LaNiGa₅ intermetallic [No. 123] | HSE03 | lowest optical phonon at the zone centre (negative if imaginary): 47.08 cm⁻¹
MgZn₂S₂Te [No. 44] | PET-MAD-S 1.6 (machine-learned potential) | lowest optical phonon at the zone centre (negative if imaginary): 64.98 cm⁻¹ | mean lattice thermal conductivity at 300 K: 10.89 W/(m K) | mean lattice thermal conductivity at 300 K with a single isotope of each element: 11.40 W/(m K)
BaAu2P4 [Fddd], -1% biaxial strain in the (010) plane | GGA-PBEsol | lowest optical phonon at the zone centre (negative if imaginary): 20.12 cm⁻¹
ordered Sn₀.₂Ge₀.₄Si₀.₄ [No. 160] | r²SCAN | lowest optical phonon at the zone centre (negative if imaginary): 46.44 cm⁻¹ | mean lattice thermal conductivity at 300 K: 42.13 W/(m K) | lattice thermal conductivity across the c axis at 300 K: 48.16 W/(m K) | lattice thermal conductivity along the c axis at 300 K: 30.08 W/(m K) | mean lattice thermal conductivity at 300 K with a single isotope of each element: 51.34 W/(m K)